DFT results

barium samarium telluride BaSm₂Te₄ in No. 62 by HSE06 (remark: 4f levels left out) => computed least direct gap 1.34 eV
gallium rhodium iodide GaRhI₆ in No. 43 by HSE06 => computed least direct gap 2.20 eV
potassium lanthanum sulfide in No. 166 by HSE06 => computed least direct gap 3.81 eV
K2CdZnF6 in Fm-3m by HSE06 => computed least direct gap 5.60 eV
lead zirconium oxide Pb₃ZrO₈ in No. 148 by HSE06 => computed least direct gap 1.80 eV
rubidium sodium vanadium oxide Rb₂NaVO₄ in No. 113 by HSE06 => computed least direct gap 5.27 eV
rubidium barium iridium oxide Rb₂Ba₂Ir₂O₉ in No. 164 by r²SCAN => computed least direct gap 0.69 eV
InSiTe₃ in No. 162 by HSE06 => computed least direct gap 1.25 eV
BaGa2Se4 in P4/nbm by PBE => computed least direct gap 1.82 eV
CsAcPo2 in R3m by HSEsol => computed least direct gap 2.56 eV, density 6.80 g/cm³
strontium cadmium phosphide Sr₂CdP₂ in No. 36 by HSE06 => computed least direct gap 1.62 eV, density 4.29 g/cm³, energy above competing phases -69 meV/atom
cobalt oxide Co₉O₁₀ in No. 3 by r2SCAN+U => computed least direct gap 1.23 eV
cesium mercury fluoride Cs₂HgF₄ in No. 139 by HSE06 => computed least direct gap 5.26 eV
potassium magnesium bromide KMgBr₃ in No. 221 by HSE06 => computed least direct gap 4.41 eV, density 3.34 g/cm³
LiLu5Ti2O12 in P-1 by r2SCANh => computed least direct gap 4.63 eV, density 8.48 g/cm³
LiBeH3 in R-3 by r²SCAN => computed least direct gap 5.06 eV